Computed values

Calculations on electrons in MgZnTe2 [Pmn21, no. 31] with HSE06 + SOC yield a Seebeck coefficient at 300 K and a carrier concentration of 1e+18 cm⁻³ of -251 uV/K, a Seebeck coefficient at 300 K and a carrier concentration of 1e+19 cm⁻³ of -127 uV/K and a Seebeck coefficient at 300 K and a carrier concentration of 1e+20 cm⁻³ of -62 uV/K.